First-principles data

Crystal & Symmetry & Case & Method & Remark & Result \\
\hline
Sn$_3$Ge$_8$C$_3$ & Cm & neutral Ge interstitial (Ge$_{i}$), 42-atom cell, from the pure elements & DFT-HSE06 & doubtful: it includes the strain energy of another functional's geometry & formation energy 2.04 eV \\
Hf$_6$PdRhCo$_2$Cu$_2$Al$_6$ & P-6 & - & MACE-MPA-0 (machine-learned potential) & - & shear modulus (VRH average) 55.76 GPa; isotropic Young's modulus in the Voigt–Reuss–Hill (VRH) scheme 148.4 GPa; second-order elastic constant C$_{11}$ 220.7 GPa; second-order elastic constant C$_{12}$ 88.99 GPa; second-order elastic constant C$_{13}$ 133.3 GPa; second-order elastic constant C$_{33}$ 161.6 GPa \\
PtNi$_2$Si$_4$ & R-3m & (11-20) facet, 3.7 Å film & DFT-PBEsol & doubtful & density of states N(E) averaged over approximately E$_F$ ± 0.2 eV 0.668 states/eV per atom \\
Cu10Hg4AlGa & Cmmm & - & DFT-r2SCAN & - & formation enthalpy 0.04 eV per atom \\
Mo$_5$Ag & C2/m & (110) facet, 7.7 Å film & HISS & doubtful: it includes the strain energy of another functional's geometry & surface energy γ 3.08 J/m² \\
ordered W$_{0.75}$Mo$_{0.25}$ & P4/nmm & (100) facet, 6.3 Å film & EAM (force field) & - & surface energy γ 2.86 J/m² \\
Sc2Se & Pnma & (100) surface, 7.2 Å film & HSE12 & doubtful: it includes the strain energy of another functional's geometry & surface energy γ 0.81 J/m² \\
ZrTiSn & P-62m & - & MACE-MPA-0 (machine-learned potential) & - & volume 20.8 Å3/atom \\